Calculated properties

Compound  Space group  measured  Functional  Result
SeO2  Fm-3m  SeO2 (P42/mbc): formation enthalpy = -225.4 kJ/mol (298 K)  MACE-MPA-0+D3(BJ) (machine-learned potential)  enthalpy of formation -0.22 eV per atom
MgPd2Ga intermetallic  Fm-3m  -  MS1  electronic density of states near the Fermi level (within about 0.2 eV) 0.390 states/eV per atom; Fermi-surface average of vF 8.728 10⁵ m/s